DFT results

Ti₇Cu₃Al₄ (P4mm), substitutional Nb on the Ti site (Nb(Ti)) (site 3 of 7), dopant: Nb, 7.14% by DFT (r2SCAN) → density of states N(E) averaged over approximately EF ± 0.4 eV 0.874 states/eV per atom
CdO, thin (101)-oriented layer, thickness t ≈ 10 Å by DFT-PBEsol → IP 5.77 eV
NaH (Fm-3m) by DFT (LDA) → longitudinal wave velocity of the polycrystalline aggregate 6.132 km/s, polycrystalline transverse sound velocity 3.848 km/s, θD from elastic constants 537.7 K
TiV₅ (Cmmm) by DFT-PBEsol → cell volume per atom 13.5 A^3/atom
CsRbAuP (Amm2) by r²SCAN0 → calculated widest band gap in the vicinity of the Fermi level 2.127 eV, calculated gap between the highest occupied and lowest unoccupied levels 2.127 eV
In3Sb2 (P-3m1), (10-10) surface, 12.7 Å film by MGGAC → E_vac − EF 4.46 eV
CaMg₅Ag₂ (Immm), (010)-oriented surface, 4.3 Å thick film by hybrid DFT (HSE06) → E_vac − EF 3.32 eV
Au (Fm3̄m), substitutional Sc (Sc(Au)), substitution level 1/27 by r²SCAN+SOC → substitution energy E_sub -2.41 eV